Computed values

RPBE predicts that a C DB with three Si nearest neighbours near the interface of SiO2/4H-SiC, polar faces (0.8 Å into the 4H-SiC from interface 2, the C face, (000-1), of 4H-SiC against SiO2, total charge 0, reaction: among the atoms of C• + HCl, a step that breaks Cl-H and forms Si-Cl and O-H) (remark: one path at one site in one model; not checked against measurements) has an initial-state energy, E_IS, with the lone neutral dangling bond and HCl in the gas phase as the energy zero of 0.92 eV, a relative energy of the final state (zero: separated neutral dangling bond and HCl gas molecule) of 2.37 eV and an energy of the separated products relative to the separated reactants of 3.47 eV.